First-principles data

HSE06-D3(BJ)//r2SCAN+rVV10 run on bare anatase TiO₂ (101) slab, reaction Ti(CH3COO)3* + CH3COOH(g) → Ti(CH3COO)4* + H* (on O) at a top Ti atom (originally bonded to 5 O), 1.55 nm² cell (remark: not checked against measurements; a state may be metastable; the last uptake includes an O atom's return to its site) finished: reaction energy of the ligand's uptake = -1.13 eV
r2SCAN+rVV10 run on GaF₃(011̄2) plus one GaF₃ unit, reaction Ga* + F* + C2H6(g) → Ga(C2H5)* + HF(g) at the added Ga atom (originally bonded to 6 F), 2.01 nm² cell (remark: not checked against measurements) finished: reaction energy of the ligand's uptake = 0.54 eV
rev-vdW-DF2//r2SCAN+rVV10 run on β-ZrF₄(100) decorated with a single ZrF₄ unit, reaction Zr(NH2)* + F* + NH3(g) → Zr(NH2)2* + HF(g) at the added Zr atom (originally bonded to 6 F), 1.54 nm² cell (remark: not checked against measurements; a state may be metastable) finished: reaction energy of the ligand's uptake = 0.71 eV